First-principles data

When Cl4HV (space group C2/c, #15) is calculated with r²SCAN+U+rVV10, the nearest neighbours (H–Cl) is 1.56 Å and the nearest neighbours (V–Cl) is 2.36 Å.